| compound | space group | case | method | remark | result |
|---|---|---|---|---|---|
| La2Zr2O7(110) on a La2Hf2O7(110) substrate | - | - | r2SCAN+rVV10 with HSE06 band edges | - | valence band offset (La2Zr2O7 relative to La2Hf2O7) -0.101 eV; conduction band offset (La2Zr2O7 relative to La2Hf2O7) -0.459 eV |
| Zn4Sb2O9 | P-3c1, no. 165 | partner: Ag(111) | r2SCAN+rVV10 | - | Wad on Ag(111) (r²SCAN+rVV10) 1.09 J m-2 |
| KMnF3(100) with a NaBr(100) overlayer | - | - | r2SCAN+rVV10 | - | work of separation 0.671 J m-2; minimum distance across the interface d_min 2.50 Å; interface dipole Δ 1.22 eV |
| interface of In0.3125Ga0.6875As0.125Sb0.875 with In0.0625Al0.9375As0.5625Sb0.4375 (substrate: GaSb(001)) | - | - | HSE06+SOC | - | conduction band offset (In0.0625Al0.9375As0.5625Sb0.4375 relative to In0.3125Ga0.6875As0.125Sb0.875) 0.394 eV; valence band offset (In0.3125Ga0.6875As0.125Sb0.875 relative to In0.0625Al0.9375As0.5625Sb0.4375) 0.557 eV; theoretical energy gap of In0.3125Ga0.6875As0.125Sb0.875 0.333 eV; theoretical energy gap of In0.0625Al0.9375As0.5625Sb0.4375 1.28 eV |
| Y3Ni2RuAl3 | P-62m, no. 189 | (10-10) facet, treated as non-magnetic | r2SCAN meta-GGA | - | surface formation energy 1.51 J m-2 |
| NaI(100) on an InSb(100) substrate, coincidence cell 2 | - | - | r2SCAN+rVV10 with HSE06 band edges | - | valence band offset (NaI relative to InSb) -2.44 eV; conduction band offset (NaI relative to InSb) 1.81 eV |
| PbTe(111) with a SnSe(100) (Pnma) overlayer | - | - | r2SCAN+rVV10 | - | work of separation 0.387 J m-2; minimum distance across the interface d_min 3.41 Å; interface dipole Δ -0.201 eV |
| hexagonal MoS2(0001) with a ScF3(110) overlayer | - | - | r2SCAN+rVV10 | - | work of separation 0.133 J m-2; minimum distance across the interface d_min 3.04 Å; interface dipole Δ 0.0276 eV |
| GdScO3(001) on a SrTiO3(110) substrate, coincidence cell 2 | - | - | r2SCAN+rVV10 with HSE06 band edges | 4f levels left out | valence band offset (GdScO3 relative to SrTiO3) 0.203 eV; conduction band offset (GdScO3 relative to SrTiO3) 3.15 eV |
| SnSe(100) (Pnma) with an Al(110) overlayer | - | - | r2SCAN+rVV10 | this method failed a lab check: work of separation | work of separation 0.686 J m-2 |
| Cu in contact with Cd2SeTe(001) | - | - | r2SCAN with HSE06 band edges | this method failed a lab check: a barrier's change between two contacts on one III–V crystal; this method failed a lab check: a barrier's change between two nitrides or other such compounds on Si or Ge | ΦBn -0.00901 eV; ΦBp 1.11 eV |
| LiO(10-10) contacted by Ti5Si3(0001) | - | - | r2SCAN+rVV10 with HSE06 band edges | this method failed a lab check: a barrier's change between two metals on one substrate | ΦBn 1.33 eV; ΦBp 3.03 eV |